| Formula | Symmetry | Functional | Remark | Formation energy [eV per atom] |
|---|---|---|---|---|
| AlBi2Se4 | Pbam | HSE06 | doubtful: it includes the strain energy of another functional's geometry | -0.4 |
| Cu8In | I4/mmm | HSE06 | - | 0.0 |
| Cu3GaIn2Se6 | C2 | HSE06 | doubtful: it includes the strain energy of another functional's geometry | -0.6 |
| Bi2FeSc3Ti3 | P-62m | PET-OMat-S (machine-learned potential) | - | -0.4 |
| FeGaIrTi | F-43m | PBEsol | - | -0.7 |
| Rh7V3 | C2/m | PBEsol | - | -0.4 |
| LaLu3Ni4Sn2 | Amm2 | MS0 | doubtful: it includes the strain energy of another functional's geometry | -0.6 |
| NiPt3Si3Ti | Cmm2 | SOGGA | doubtful: it includes the strain energy of another functional's geometry | -0.7 |